According to hybrid DFT (HSE06), the In 3d5/2 level in GaIn$_7$O$_{12}$ in C2/c, no. 15 has a binding energy relative to the valence band maximum of 439.24 eV.

According to hybrid DFT (HSE06), the O 1s level in SnCs$_4$O$_4$ in P2$_1$/c, no. 14 has a binding energy relative to the valence band maximum of 525.95 eV.

At the hybrid DFT (HSE06) level, the Si 2p3/2 level in Sn$_2$Ag$_3$Si$_3$P$_6$ in I-43m, no. 217 shows a binding energy relative to the valence band maximum of 100.95 eV.

At the DFT (r2SCAN) level, the Cu 2p level in CuAu-ordered InCuS$_2$ in P-4m2, no. 115 (reference: copper, in space group 225) shows a binding energy relative to the valence band maximum of 932.19 eV, a XPS chemical shift of -0.51 eV, a core-level binding energy shift due to initial-state effects of -1.49 eV and a core-hole screening contribution to the binding energy shift of 0.98 eV.

At the hybrid DFT (HSE06) level, the Zr 3d5/2 level in NASICON-type SrZr$_4$P$_6$O$_{24}$ shows a binding energy relative to the valence band maximum of 178.55 eV.

According to hybrid DFT (HSE06), the Zn 2p3/2 level in V$_2$Zn$_3$O$_8$ in Cmce, no. 64 has a binding energy relative to the valence band maximum of 1016.12 eV.

At the hybrid DFT (HSE06) level, the O 1s level in dolomite-type CaSnB$_2$O$_6$ shows a binding energy relative to the valence band maximum of 527.32 eV.

According to hybrid DFT (HSE06), the O 1s core level of CaSn2O3 in Pnma has a binding energy relative to the valence band maximum of 527.91 eV.

At the DFT (r2SCAN) level, the B 1s level in chalcopyrite CuBSe$_2$ (reference: ZrB2, in space group 191) shows a binding energy relative to the valence band maximum of 189.95 eV, a XPS chemical shift of 2.05 eV, a core-level binding energy shift due to initial-state effects of 2.14 eV and a core-hole screening contribution to the binding energy shift of -0.09 eV.

At the hybrid DFT (HSE06) level, the C 1s level in Lu$_2$C$_3$N$_6$ in R-3c, no. 167 shows a binding energy relative to the valence band maximum of 284.44 eV.

At the hybrid DFT (HSE06) level, the Al 2p3/2 core level of Ga3AlP4 in I-42m shows a binding energy relative to the valence band maximum of 72.48 eV.

According to hybrid DFT (HSE06), the O 1s level in PdN$_2$O$_6$ in P2$_1$/c, no. 14 has a binding energy relative to the valence band maximum of 530.15 eV.

According to hybrid DFT (HSE06), the O 1s core level of α-PbO in P4/nmm has a binding energy relative to the valence band maximum of 527.32 eV.

At the hybrid DFT (HSE06) level, the Pt 4f7/2 level in PtLa$_2$BaO$_5$ in P4/mbm, no. 127 shows a binding energy relative to the valence band maximum of 70.63 eV.

According to hybrid DFT (HSE06), the Sb 3d5/2 core level of Al4SbAs3 in P-43m has a binding energy relative to the valence band maximum of 524.16 eV.

At the hybrid DFT (HSE06) level, the Cu 2p3/2 level in Cu$_2$O in Pn-3m, no. 224 shows a binding energy relative to the valence band maximum of 929.76 eV.